| crystal | symmetry | system | theory | remark | result |
|---|---|---|---|---|---|
| otherwise hydrogen-saturated 2×1 silicon (001) surface | - | band of the antisymmetric deformation of GeH3 bonded to Ge (2 modes per cell) at the reacting site after the step GeH4(g) → GeH3* + H* (at the two atoms of one dimer (bare Si and bare Ge)), in-plane cell area of 2.4 nm² | r2SCAN+rVV10 | the product may have lower forms | intensity-weighted band center in the harmonic approximation 877 cm⁻¹; harmonic band position after H → D exchange 624 cm⁻¹ |
| the gas-phase ligand exchange BCl3 + Si2H6 → BHCl2 + SiH3SiH2Cl | - | - | ωB97M-V//ωB97X-D3(BJ) | - | quantum tunnelling correction factor at 100 °C from the Eckart model for the highest transition state 1; quantum tunnelling correction factor at 200 °C from the Eckart model for the highest transition state 1; quantum tunnelling correction factor at 300 °C from the Eckart model for the highest transition state 1; quantum tunnelling correction factor at 400 °C from the Eckart model for the highest transition state 1 |
| the sublimation Ga2(C4H11N2)2(Me)4(s) → Ga2(C4H11N2)2(Me)4(g) (C4H11N2 has SMILES CC(C)(C)N[NH-]) | - | molecular crystal, space group Pca21, 4 formula units per primitive cell, an ordered model of a disordered crystal | r2SCAN-D4//rev-vdW-DF2 | the same calculation in rev-vdW-DF2 missed its lab check on differences between like compounds | energy of sublimation in the static-lattice approximation 112.7 kJ mol⁻¹; estimated sublimation enthalpy ΔH_sub at 298 K (static ΔE_sub − 2RT) 107.7 kJ mol⁻¹; change in D4 dispersion energy on sublimation (static, gas minus crystal) 77.0 kJ mol⁻¹ |
| single nickel adatom supported on monolayer HfS2 in the 1T phase | - | unreacted with the surface | DFT (PBEsol) | the same calculation in r2SCAN+rVV10 missed its lab check | energy required to remove the adatom from the surface to vacuum as a free atom 5.25 eV |
| amorphous 2:1:2 indium-gallium-zinc oxide | - | Zn atom (bonded to 4 O; 3.58 Å from the defect) at an O vacancy holding one H (charge +1; as H on metal; the missing O was bonded to 3 In and 1 Zn; nearest metals Zn at 1.8 Å, In at 2.2 Å, In at 2.4 Å, In at 2.6 Å and In at 3.2 Å) | r2SCAN meta-GGA | such values missed their lab check; a learned potential made the glass | ⁶⁷Zn quadrupole coupling constant (C_Q) -26.5 MHz; quadrupolar asymmetry parameter η_Q 0.67 |
| reaction WCp2* → W(Cp)* + (Cp)* on W(110) | - | - | rev-vdW-DF2 | - | length of the breaking W-C bond in the transition state 3.39 Å; absolute value of the transition-state imaginary frequency, frozen slab 53 cm⁻¹; transition-state net Bader charge of the adsorbate -0.90 e; zero-point energy correction to the forward activation energy 0.06 eV |
| InGaZnO4 (amorphous, low density, 5.24 g/cm³) | - | O atom (bonded to 3 In and 1 Ga; 2.68 Å from the defect) at an O vacancy holding two H (charge +2; as one H on metal and a hydroxyl; the missing O was bonded to 2 In and 1 Ga; nearest metals Ga at 1.8 Å, In at 2.3 Å, In at 2.4 Å, Ga at 3.2 Å and In at 3.4 Å) | HSE06 on r2SCAN geometries | such values missed their lab check; a learned potential made the glass | nuclear quadrupole coupling constant C_Q of ¹⁷O 2.58 MHz |
| a free-standing (111) film of 3 cation layers cut from polar orthorhombic (Pca21) HfO2 | - | polar axis c, with 4 H2O taken up on each face and 1 × (H⁺ taken off on the positive face and H⁺ added on the negative face) per 45 Å² cell | r2SCAN+rVV10 | not checked against measurements | longitudinal surface stress along the 7.11 Å edge of the surface cell (negative if compressive) 0.62 N/m; surface stress σ_s perpendicular to the 7.11 Å cell vector (negative if compressive) 0.74 N/m; shear surface stress abs(f_12) (axis 1 along the 7.11 Å lattice vector) 0.01 N/m |
| ferroelectric orthorhombic (Pca2_1) ZrO2 with 1.56% uncompensated oxygen vacancies (per O site) | - | σ = 0, Zr32O63 cell, uniform +P → tetragonal → −P switching | DFT-LDA | not checked against measurements | activation barrier for ferroelectric switching 38.9 meV per formula unit; reaction energy of polarization switching, E_final − E_initial, without dopant rearrangement 0.2 meV per formula unit; c-axis spontaneous polarization, half the polarization change on switching 57.6 μC/cm2 |
| dried amorphous SiO2 surface with strained, exposed Si and a free OH density of 1.4 nm⁻² | - | Cl atom (in Cl4MoO; bonded to Mo; accepting an H bond from O; one of 4 alike) of reacted MoOCl4 (inserted into a surface Si-O bond), 0.69 nm⁻² coverage | PBEsol ΔSCF on r2SCAN+rVV10 geometries | not checked against measurements; one small patch, and a learned potential made the glass; the surface is metastable, as it has a lower form; other products may be lower | Cl 2p3/2 binding energy minus that of Cl bonded to Mo in gaseous MoOCl4 -1.23 eV |
| near-surface N out-diffusion in Cu(111) | - | 2.0 N atoms/nm², from the lowest-energy site at a depth of 2.15–4.3 Å to the lowest-energy site within 2.15 Å below the surface | rev-vdW-DF2 | - | ZPE-uncorrected overall barrier 1.41 eV; ΔZPE‡ -0.01 eV; preexponential factor A at 300 °C 6.6e+12 s⁻¹ |
| clean C54 TiSi2(001) surface | - | surface Ti atom (bonded to 8 Si, and to O of the adsorbate; level with the adsorbate-free surface's top heavy atom; one of 2 alike) beside intact adsorbed EtCOOH, 0.64 nm⁻² coverage | r2SCAN ΔSCF on r2SCAN+rVV10 geometries | its lab check passed, but had no case like this; the thin slab distorts; the surface is metastable, as it has a lower form; a bond of the surface opens | Ti 2p3/2 chemical shift referenced to the substrate's own Ti 2p3/2 line 0.55 eV; initial-state term of ΔE_B(Ti 2p3/2) relative to the substrate line 0.91 eV; final-state contribution to the Ti 2p3/2 core-level shift relative to the substrate peak -0.36 eV |
| *Al(C2H5)3 + *RuCl2(CO)3 → *Al(C2H5)3Cl + *RuCl(CO)3 on Al-terminated RuAl(100) | - | - | harmonic transition-state theory on r2SCAN+rVV10//rev-vdW-DF2 | the same calculation in rev-vdW-DF2 missed its lab check on barriers; only an estimate, as no saddle converged | log10 of the site-normalized forward rate constant in s⁻¹ at unit coverages, 200 °C 9.3; log10 of the site-normalized forward rate constant in s⁻¹ at unit coverages, 300 °C 9.8; log10 of the site-normalized forward rate constant in s⁻¹ at unit coverages, 400 °C 10.2 |
| the gas-phase protolysis SiHCl3 + (CH3)2NNH2 → SiHCl2NHN(CH3)2 + HCl | - | - | ωB97M-V//ωB97X-D3(BJ) | - | quantum tunnelling correction factor at 100 °C from the Eckart model for the highest transition state 1; quantum tunnelling correction factor at 200 °C from the Eckart model for the highest transition state 1; quantum tunnelling correction factor at 300 °C from the Eckart model for the highest transition state 1; quantum tunnelling correction factor at 400 °C from the Eckart model for the highest transition state 1 |
| the aqueous cleavage of the Ge-Ge bond of Ge(GeH3)2F-GeH3 (a cluster model of germanium) by F⁻ | - | 3 further explicit waters, etchant at 1 mol/L, associative path | ωB97M-V/SMD//B3LYP-D4 | this method missed its lab check; no saddle was found, so a constrained structure stands in for it; in ωB97M-V/SMD it lies below a neighboring minimum, so is no barrier from that side | ΔG‡(TS1) vs. separated reactants (Ge–F formation, 25 °C) 30.5 kJ mol⁻¹ |
| Nb5GaSn2 | I4/mcm, no. 140 | r2SCAN-optimized geometry | DFT (PBEsol) | - | ⟨v_F⟩ 3.36 ×10⁵ m/s |
| gas-phase reaction e + AsH2(CF3) → CF3⁺ + AsH2 + 2e | - | - | ωB97M-V//ωB97X-D3(BJ) | not checked against measurements | E_th (thermochemical, 0 K) 11.67 eV |
| wurtzite-structure GaN with 50% of its cation sites occupied by Er | - | relaxed lattice parameters and positions (zero stress), one Ga24Er24N48 SQS, no configurational averaging | DFT (PBEsol) | not checked against measurements | longitudinal acoustic velocity along c (open circuit) 5.02 km/s |
| gas-phase dissociation TiCp(OH) → TiCp + OH | - | - | B2GP-PLYP-D3(BJ)//ωB97X-D3(BJ) | not checked against measurements; a ground state's spin is unsure | D_0 5.53 eV |
| hydroxylated (-111) surface of monoclinic ZrO2, with 4.5 bridging OH groups per nm² | - | reaction O-H* + MoOF4 → O-MoOF3* + HF, 1.33 nm² supercell, gas pressure 10 Pa | transition-state theory on optB88-vdW//r2SCAN+rVV10 | r2SCAN+rVV10 missed its lab check on sticking probabilities; a lower path may exist; includes a rearrangement of the surface | k_B T² d ln k/dT for the reaction from the adsorbed state at 250 °C 0.71 eV; lg(k/s⁻¹) for the reaction starting from the adsorbed state, 250 °C 6.0 |
| Cu_Al at the Σ5 (310)[001] STGB of CsCl-type IrAl | - | 1 solute atom per 0.85 nm² | RPBE | not checked against measurements | Rice-Wang change in work of separation per solute atom, solute at its most stable site on either fracture surface (negative if embrittling) 0.49 eV |
| bare Mo(110) facet | - | reaction SiCl4 → SiCl3* + Cl* (dissociative adsorption), A = 1.12 nm² per surface cell | rev-vdW-DF2//r2SCAN+rVV10 | r2SCAN+rVV10 missed its lab check on barriers; other bonds change too | reverse barrier height E_b,rev 4.99 eV |
| aqueous Si(OH)3-OPO(OH)2 + OH⁻ reaction (Si–O cleavage, cluster model of phosphosilicate glass) | - | 1 M etchant, 3 more waters treated explicitly, associative channel | ωB97M-V/SMD//B3LYP-D4 | this method missed its lab check | gas-phase electronic contribution to the activation free energy at 25 °C 2.5 kJ mol⁻¹; implicit solvation term in ΔG‡ (25 °C) 52.8 kJ mol⁻¹; vibrational zero-point term in the activation Gibbs energy at T = 25 °C -9.0 kJ mol⁻¹; thermal enthalpy contribution to the Gibbs free energy of activation at 25 °C -2.9 kJ mol⁻¹; entropic contribution (−TΔS‡) to the Gibbs free energy of activation at 25 °C 6.2 kJ mol⁻¹ |
| gas-phase dissociative ionization e⁻ + InMe3(thf) → InMe3 + THF⁺ + 2 e⁻ | - | thf: tetrahydrofuran | PBE0-D3(BJ)//ωB97X-D3(BJ) | not checked against measurements | E_th (thermochemical, 0 K) 9.59 eV |